Calculated properties

[DFT-r2SCAN] Sc3NbN4 (P3m1): energy of formation = -1.98 eV/atom
[DFT-r2SCAN] ScInN2 (Pm): energy of formation = -1.05 eV/atom
[r²SCAN+rVV10] CaBi2SiO6 (P2_12_12_1): energy of formation = -2.34 eV/atom
[r²SCAN+rVV10] GeAs2S5 (P-1): energy of formation = -0.21 eV/atom
[r²SCAN+U] CoWO3(BO3) (P-3): energy of formation = -1.95 eV/atom
[r²SCAN+U] Ni3VO5 (Pbcm): energy of formation = -1.63 eV/atom
[r²SCAN+U+rVV10] Cs2MoOCl5 (Cmcm): energy of formation = -1.82 eV/atom
[DFT-r2SCAN] Sr2Zn2TiN4 (P-1): energy of formation = -0.89 eV/atom
[DFT-r2SCAN] Ga2SiO5 (Cmc21): energy of formation = -2.34 eV/atom
[DFT-r2SCAN] Sn2Sb2O5 (C222_1): energy of formation = -1.46 eV/atom
[DFT-r2SCAN] Hf2NbFe (P-3m1), spin-unpolarized: energy of formation = 0.09 eV/atom
[DFT-r2SCAN] La2ZrO5 (C2/c): energy of formation = -3.72 eV/atom